Calculations on an O atom (bonded to 2 Ga and 1 Zn; to 2 Ga and 2 Zn without the defect; 2.90 Å from the defect) at an O vacancy (charge +2; the missing O was bonded to 2 Ga and 1 Zn; nearest metals Ga at 2.3 Å, Ga at 2.8 Å, Zn at 3.4 Å and In at 4.0 Å) in amorphous InGaZnO4 of low density (5.24 g/cm³) with r²SCAN (remark: not checked against measurements; a learned potential made the glass; without the cell's charged background, about 0.2 eV higher per unit of positive charge; with the core hole its sign may differ) yield an initial-state O 1s binding-energy shift (relative to its element's mean in the defect-free film) of 0.43 eV and an initial-state O 1s binding-energy shift (relative to the same atom without the defect) of 0.08 eV.